SevenNet-0 (machine-learned potential) predicts that rhombohedral C1 Rh1 Ti2 (11-20) in R-3m (d_slab = 7.4 Å) has a surface formation energy of 2.4 J m-2.

HSE06 predicts that a (100) film of CaZn2GaSi (about 8 Å thick (on the ordered crystal's own axes), with La for the outermost Ca) has an E_vac − EF of 3.6 eV.